compound & space group & system & theory & remark & result \\
\hline
OH-terminated α-cristobalite SiO₂(101) with 4.9 OH nm⁻² as single silanols & - & reaction Zn-O-H* + ZrCl4 → Zn-O-ZrCl3* + HCl (next cycle's ligand exchange; following O-H* + ZnMe2 → O-ZnMe* + CH4 and then O-ZnMe* + H2O → O-Zn(OH)* + CH4; the grafted Zn is bonded to one O and one OH of the surface), 1.63 nm² surface cell & r²SCAN+rVV10 & charges from the smooth valence density & Bader charge of the reacting O atom at the transition state -1.19 e; Bader charge of the reacting H atom at the transition state 0.47 e; Bader charge of the reacting Zr atom at the transition state 2.42 e; Bader charge of the reacting Cl atom at the transition state -0.51 e \\
GaN & - & niobium-on-gallium substitution, charge +1, spin 1/2, about C1 symmetry, nucleus: Ga with 4 N at 1.94 to 1.97 Å, 3.29 Å from the atom with the most spin & HSE06 hybrid DFT & the isotropic part lacks core polarization & principal ⁶⁹Ga hyperfine value (smallest in size) 75.0 MHz; principal ⁶⁹Ga hyperfine value (middle in size) 75.8 MHz; principal ⁶⁹Ga hyperfine value (largest in size) 88.3 MHz \\
AlN & - & titanium–beryllium defect pair (Ti_Al–Be_Al), charge +1, spin 1/2, about Cs symmetry, nucleus: Ti with 4 N at 1.91 Å, part of the defect, 5.0 Å from the atom with the most spin & r²SCAN on HSE06 geometries & - & net spin on the atom (in its Voronoi cell) 0.005 electrons \\
amorphous HfO₂ bearing 6.7 fluorine atoms per square nanometer & - & F atom (bonded to 2 Hf of the surface) of reacted ClF3 (split into ClF2 (on Hf) and F (on Hf)), adsorbate coverage of 0.84 per nm² & HSE06 ΔSCF on r²SCAN+rVV10 geometries & not checked against measurements; one small patch, and a learned potential made the glass; the surface is metastable, as it has a lower form; other products may be lower & core-level F 1s binding-energy shift (relative to F bonded to Cl in gaseous ClF3, a mean over 3 such atoms) -3.20 eV \\
the aqueous oxidation of the Ge-Si bond of Ge(OH)F2-SiH3 (a cluster model of SiGe) by H2O2 & - & 3 further explicit waters, etchant at 1 mol/L, multistep oxidation & r²SCAN-D4/SMD//B3LYP-D4 & this method missed its lab check; ωB97M-V's barriers for Ge and SiGe are far above those from measured etch rates & Gibbs energy barrier at 25 °C (largest rise from the reactants or any minimum reached first) 50.5 kJ/mol; log10 of the Eyring rate per bond in s⁻¹ (25 °C, 1 mol/L of etchant) 4.0 \\
pristine Ru(0001) & - & C atom (bonded to H and C, and to 3 Ru of the surface) of intact adsorbed dicobalt hexacarbonyl tert-butylacetylene, adsorbate coverage of 0.63 per nm² & PBEsol ΔSCF on r²SCAN+rVV10 geometries & its lab check passed, but had no case like this; partly dissociated, with a bond stretched by over 18% & core-level C 1s binding energy (from the Fermi level, calibrated to one measured line) 284.22 eV \\
bare hexagonal La₂O₃(0001) & - & ordered monolayer of the thiol C8H18S (R-SH → RS* + H*, R = octyl, H* on a surface anion), coverage 4.99 molecules nm⁻², 2 per surface cell & r²SCAN+rVV10 on rev-vdW-DF2 geometries & not checked against measurements; includes a rearrangement of the surface & reaction energy per molecule (from the uncoated surface and the gas, negative if favourable) -1.67 eV \\
indium gallium oxide (amorphous, 1 In per 1 Ga) & - & O atom (bonded to 2 In and 2 Ga; 3.62 Å from the defect) at an O vacancy holding one H (charge -1; as H on metal; the missing O was bonded to 3 In and 1 Ga; nearest metals In at 1.6 Å, Ga at 1.7 Å, In at 2.4 Å, In at 2.4 Å and Ga at 3.6 Å) & r2SCAN meta-GGA & not checked against measurements; a learned potential made the glass; metals trap two of the electrons, and in HSE06 such forms are almost never as stable as charge +1; without the cell's charged background, about 0.2 eV higher per unit of positive charge; with the core hole its sign may differ & initial-state O 1s binding-energy shift (relative to its element's mean in the defect-free film) 0.34 eV; initial-state O 1s binding-energy shift (relative to the same atom without the defect) 0.15 eV \\
an O vacancy in amorphous In-Zn oxide (In:Zn = 1:3) & - & mean over samples & HSE06 (relaxed in HSE06) + transition-state theory with r²SCAN prefactors & a learned potential made the glass; not checked against measurements & log10 of the defect's diffusivity in cm²/s (charge +2, at 100 °C) -19.5; log10 of the defect's diffusivity in cm²/s (charge +2, at 200 °C) -15.6; log10 of the defect's diffusivity in cm²/s (charge +2, at 300 °C) -13.1; log10 of the defect's diffusivity in cm²/s (charge +2, at 400 °C) -11.4 \\
4H-SiC & P6₃mc & oxygen–vacancy defect pair (Oᵢ–V_Si), hexagonal Si site, spin moment 1 μB in charge state +1 and 0 μB in charge state 0 & HISS & the same atoms are lower as another defect; the spin is unsure; may be a broken-symmetry spin state; this method missed its lab check & transition level above valence band (+1/0) 0.88 eV; transition level below conduction band (+1/0) 2.80 eV \\
NbSi₂ & P6₂22 & C bound to the Si vacancy, nearest neighbors of C: 3 Si & r2SCAN meta-GGA & - & shortest C-Si distance 1.91 Å; distance of C from the nearest ideal Si site (an occupied one) 1.65 Å; distance of C from the nearest vacated Si site 1.8 Å \\
the gas-phase ligand exchange Ta((CH3)3CN)(N(CH3)2)3 + SiH2Cl2 → Ta((CH3)3CN)(N(CH3)2)2Cl + SiH2ClN(CH3)2 & - & - & ωB97X-D3(BJ) & - & Ta-N distance (reacting bond in the first reactant) 2.00 Å; Ta-N Mayer bond order (reacting bond in the first reactant) 1.06; Hirshfeld charge on the Ta in the first reactant 0.67 e; Si-Cl distance (reacting bond in the second reactant) 2.04 Å; Si-Cl Mayer bond order (reacting bond in the second reactant) 1.18; Hirshfeld charge on the Si in the second reactant 0.35 e \\